DFT results

| compound | system | functional | result |
|---|---|---|---|
| alpha-Al2O3 | defect pair of Al-site Hf and Al-site Ca, charge -1, spin 1/2, about C3 symmetry, nucleus: Al with 6 O at 1.84 to 2.01 Å, 3.52 Å from the atom with the most spin, mean of 3 alike | DD-PBE0 on HSE06 geometries | aluminum-27 nuclear quadrupole coupling eQV_zz/h -4.39 MHz; Voronoi atomic spin population ρ 0.001 electrons |
| wurtzite AlN | defect pair of Al-site Sc and N-site O, charge 0, spin 1/2, about C1 symmetry, nucleus: Al with 4 N at 1.87 to 1.91 Å, 3.0 Å from the atom with the most spin | HSE06 | aluminum-27 nuclear quadrupole coupling eQV_zz/h -2.36 MHz; nuclear quadrupole coupling asymmetry η 0.38; Voronoi atomic spin population ρ 0.063 electrons; spin-up minus spin-down s occupation in the atom's PAW sphere -0.001 electrons; atomic p spin population ρ_p (PAW sphere) 0.005 electrons; atomic d spin population ρ_d (PAW sphere) 0.007 electrons |